First-principles data

[transition-state theory on rev-vdW-DF2//r2SCAN+rVV10] bare Cu(111), reaction [C6H5O]* + HfCl4 → Cl* + [C6H5O]HfCl3 at a full inhibitor layer of phenol (bound by phenol → C6H5O* + ½ H2; 4.7 per nm²), 1.48 nm² cell, gas at 10 Pa (remark: not checked against measurements; a lower path may exist; from a constrained structure, not a true saddle; the top may be a constrained point on the way into the layer; with estimated vibrations): common logarithm of the net per-site reaction rate in s⁻¹ at 150 °C, competition from other reactions ignored = -9.6, common logarithm of the net per-site reaction rate in s⁻¹ at 250 °C, competition from other reactions ignored = -7.7, common logarithm of the net per-site reaction rate in s⁻¹ at 350 °C, competition from other reactions ignored = -6.3